Relaxed structures from a DFT study of the gas-phase abstraction Ga(C2H5)3 + CF3 → Ga(C2H4)(C2H5)2 + CHF3

They can include metastable forms and fragments. Learned potentials proposed many of the starting structures.

The reactants' complex (7 C, 3 F, 1 Ga and 15 H atoms, doublet), relaxed in ωB97X-D3(BJ):
26
pbc="F F F"
Ga -0.224 0.163 -0.534
C -0.101 2.012 -1.242
H -0.672 2.034 -2.19
H -0.655 2.692 -0.57
C 1.327 2.52 -1.468
H 1.904 2.539 -0.529
H 1.353 3.542 -1.885
H 1.882 1.87 -2.165
C -2.036 -0.585 -0.235
H -2.434 -0.804 -1.244
H -2.674 0.234 0.143
C -2.172 -1.824 0.657
H -1.6 -2.677 0.259
H -3.221 -2.152 0.757
H -1.795 -1.64 1.677
C 1.467 -0.864 -0.382
H 2.176 -0.257 0.21
H 1.902 -0.874 -1.399
C 1.387 -2.29 0.173
H 0.965 -2.309 1.191
H 2.376 -2.776 0.221
H 0.741 -2.93 -0.45
F 1.037 1.813 2.009
C 0 1.001 1.979
F 0.188 -0.062 2.737
F -1.121 1.626 2.281
